Simulation summary

compound & system & method & remark & result \\
\hline
otherwise hydrogen-terminated Ge(110) surface & band of the antisymmetric stretch of H bonded to Ge and Si (one mode per cell) at the reacting site after the step SiH3* → SiH* + H2(g) (at two bonded surface atoms (Ge-SiH3 and Ge-H)), 1.4 nm² per periodic cell & rev-vdW-DF2 & the product may have lower forms & harmonic wavenumber 1248 cm-1 \\
Ga$_{2}$O$_{3}$ (amorphous) & Ga atom (neighbours O at 1.89, 1.92, 1.98, 2.00 and 2.01 Å; nearest metal Ga at 2.93 Å; 3.21 Å from the defect) at interstitial H (charge +1; as a hydroxyl; nearest metals Ga at 2.4 Å, Ga at 2.5 Å, Ga at 2.6 Å, Ga at 2.7 Å and Ga at 3.2 Å) & HSE06 ΔSCF on r2SCAN geometries & not checked against measurements; a learned potential made the glass; without the cell's charged background, about 0.2 eV higher per unit of positive charge & core-level Ga 2p binding-energy shift (relative to its element's mean in the defect-free film) 0.17 eV \\
[Al(C$_{3}$H$_{5}$O$_{3}$)(H$_{2}$O)$_{4}$]²⁺(aq) & octahedral, singlet, ligand bound by 1 alcohol OH and 1 carboxyl O, protonated at coordinated alcohol O; ligand, in any protonation state: L-lactate & B3LYP-D4/C-PCM with 12 explicit outer waters & - & mean bond length from Al to the ligand's carboxyl O 1.864 Å; mean bond length from Al to the ligand's alcohol OH 1.934 Å; mean bond length from Al to water 1.906 Å; number of hydrogen bonds donated to the outer waters 9; number of hydrogen bonds accepted from the outer waters 2 \\
a-In-Zn-O (cation ratio In:Zn = 1:3) & Zn atom (bonded to 4 O and 1 H; to 5 O without the defect; 1.82 Å from the defect) at an O vacancy holding one H (charge +1; as H on metal; the missing O was bonded to 2 In and 2 Zn; nearest metals Zn at 1.8 Å, Zn at 2.3 Å, In at 2.5 Å, In at 2.6 Å and Zn at 2.8 Å) & HSE06 on r2SCAN geometries & such values missed their lab check; a learned potential made the glass & quadrupole coupling C_Q of ⁶⁷Zn 14.1 MHz \\